- HI2K in P63/mmc: PBEsol elastic constant C33 17.95 GPa, elastic constant C44 0.92 GPa, highest zone-centre vibration of the computed cell 1353 cm⁻¹, Poisson's ratio (Hill average) 0.422, longitudinal speed of sound in a polycrystal 1.898 km/s, transverse speed of sound in a polycrystal 0.696 km/s
- Al5IrRh4 in P4/mmm: PBEsol elastic constant C33 341.0 GPa, elastic constant C44 121.6 GPa, Poisson's ratio (Hill average) 0.285, longitudinal speed of sound in a polycrystal 6.268 km/s, transverse speed of sound in a polycrystal 3.435 km/s, elastic Debye temperature 482.9 K
- TaNb6Pd in I4/mmm: PBEsol elastic constant C33 281.6 GPa, elastic constant C44 54.01 GPa, Poisson's ratio (Hill average) 0.359, longitudinal speed of sound in a polycrystal 5.180 km/s, transverse speed of sound in a polycrystal 2.430 km/s, elastic Debye temperature 315.7 K
- Au2MoZr3 in P4/mmm: PBEsol elastic constant C33 183.4 GPa, elastic constant C44 45.33 GPa, Drude plasma energy (mean over directions) 4.185 eV, Drude plasma energy (in the basal plane) 4.443 eV, Drude plasma energy (along c) 3.614 eV, resistivity times mean free path, ρλ (mean over directions) 11.24 10⁻¹⁶ Ω m²
- BaGa4O8Sr in P-31m: PBEsol elastic constant C33 145.4 GPa, elastic constant C44 41.76 GPa, Poisson's ratio (Hill average) 0.330, longitudinal speed of sound in a polycrystal 5.363 km/s, transverse speed of sound in a polycrystal 2.700 km/s, elastic Debye temperature 370.0 K
- GeInSbSe in P3m1: BEEF-vdW elastic constant C33 8.51 GPa, elastic constant C44 7.39 GPa, Poisson's ratio (Hill average) 0.206
- Al6BaPt in P4/mmm: PBEsol elastic constant C33 147.5 GPa, elastic constant C44 50.03 GPa, Poisson's ratio (Hill average) 0.245, longitudinal speed of sound in a polycrystal 5.367 km/s, transverse speed of sound in a polycrystal 3.119 km/s, elastic Debye temperature 377.6 K
- Ir5LiAl4 in P4/mmm: PBEsol elastic constant C33 393.5 GPa, elastic constant C44 124.1 GPa, Poisson's ratio (Hill average) 0.263, longitudinal speed of sound in a polycrystal 5.369 km/s, transverse speed of sound in a polycrystal 3.046 km/s, elastic Debye temperature 428.5 K
- FrRuCl6 in R-3: PBEsol (remark: not the ground state) elastic constant C33 25.76 GPa, elastic constant C44 2.63 GPa, highest zone-centre vibration of the computed cell 347.3 cm⁻¹, Poisson's ratio (Hill average) 0.324, longitudinal speed of sound in a polycrystal 1.941 km/s, transverse speed of sound in a polycrystal 0.990 km/s
- GaPdZr2 in P4/mmm: PBEsol elastic constant C33 200.2 GPa, elastic constant C44 78.69 GPa, Drude plasma energy (mean over directions) 4.229 eV, Drude plasma energy (in the basal plane) 4.564 eV, Drude plasma energy (along c) 3.463 eV, resistivity times mean free path, ρλ (mean over directions) 13.02 10⁻¹⁶ Ω m²
- LuZr4 in I4/m: HSE06 elastic constant C33 109.0 GPa, elastic constant C44 49.68 GPa, Poisson's ratio (Hill average) 0.312, longitudinal speed of sound in a polycrystal 4.034 km/s, transverse speed of sound in a polycrystal 2.108 km/s, elastic Debye temperature 241.9 K
- BaLaCa2Pt in P4/mmm: PBEsol elastic constant C33 87.69 GPa, elastic constant C44 15.34 GPa, Drude plasma energy (mean over directions) 2.599 eV, Drude plasma energy (in the basal plane) 2.497 eV, Drude plasma energy (along c) 2.794 eV, resistivity times mean free path, ρλ (mean over directions) 26.82 10⁻¹⁶ Ω m²